Simulation summary

SrIr3Al2 (space group P6/mmm) was studied in GGA-PBEsol, where its lowest zone-center optical phonon frequency (negative if imaginary) equals -97.42 1/cm.
Mg$_3$NbIr$_4$ (space group Cmmm) was studied in PBEsol+DMFT, where its maximum PM-phase persistent d-shell moment equals 0.000 μB, its largest equal-time local magnetic moment of any d shell equals 1.671 μB and its quasiparticle mass enhancement factor m*/m$_b$ equals 1.013.
Within r²SCAN, L12 VPt$_3$ (biaxial ε$_∥$ = +3%, (001) plane) is found to have an average DOS within approximately ±0.2 eV of the Fermi level of 0.930 states/eV per atom, an electron spin polarization in an energy window around E$_F$ of 54.98 %, a largest single-site spin moment (m$_{max}$) of 1.665 μB, an energy difference ΔE with respect to the unstrained lattice of 24.33 meV per atom and an average in-plane normal stress (+ tensile, − compressive) of 8.298 GPa. Experimentally, unstrained VPt3 (phase not stated) has an ordered moment of 1 μB (for V, 1.7 K, atomically ordered).
Within r²SCAN, Ba2ZnWO6 (space group Fm-3m) (remark: doubtful) is found to have a directional harmonic mean hole mass ⟨1/m$_h$*⟩⁻¹ of 0.863 mₑ.